Within HSE06 on r2SCAN geometries, an O atom (of a hydroxyl; neighbours Zn at 1.90 Å (which has 4 O), In at 2.42 Å (5 O); H at 0.965 Å; 0.97 Å from the defect) at interstitial H (charge -1; as a hydroxyl; nearest metals Zn at 2.5 Å, In at 2.9 Å, Ga at 3.3 Å, Ga at 3.4 Å and Zn at 3.6 Å) in underdense amorphous InGaZnO4 of density 4.75 g/cm³ (remark: such values missed their lab check; a learned potential made the glass; it may ionize in a larger cell; metals trap two of the electrons, and in HSE06 such forms are almost never as stable as charge +1) is found to have a quadrupole coupling C_Q of ¹⁷O of -7.19 MHz and a field-gradient asymmetry η of 0.68.